Simulation summary

Formula; Symmetry; System; Functional; Remark; Result; experimental value
MoCuAl2; P4/mmm; -; DFT (LDA); -; energy of formation -0.24 eV/atom; -
hexagonal sodium phosphide; P6_3/mmc, #194; -; SCAN; -; energy of formation -0.47 eV/atom; formation enthalpy = -32 kcal/mol, or -0.347 eV/atom (Na3As type)
Y2Ag5PtP2; Fmm2, #42; -; PET-MAD-S 1.6 (machine-learned potential); -; "transverse speed of sound in a polycrystal 2.055 km/s; elastic Debye temperature 254.6 K"; -
Y3Au2Ga; P4/mmm, #123; uniaxial strain ε = -0.75% along [100]; MACE-MPA-0 (machine-learned potential); without LO-TO splitting; top optical phonon 145 cm-1; -
CaMgAsN3; P2_1, #4; -; r2SCAN+D4; doubtful: it includes the strain energy of another functional's geometry; energy of mixing from Mg2AsN3 and Ca2AsN3 in the Cmc21 structure -2.083 meV/atom; -
Ca2Cu; I4/mmm, #139; -; DFT-HSE06; doubtful: it includes the strain energy of another functional's geometry; energy of formation 0.00 eV/atom; -
ordered MgS0.5Te0.5; R3m, #160; biaxial ε_∥ = +4.5%, (0001) plane; AM05; -; "energy relative to the unstrained cell 25.87 meV/atom; mean in-plane stress, positive in tension 3.029 GPa"; -
rhombohedral nickel trifluoride; R-3c, #167; -; r2SCAN+rVV10; -; volume 10.4 Å³/atom; -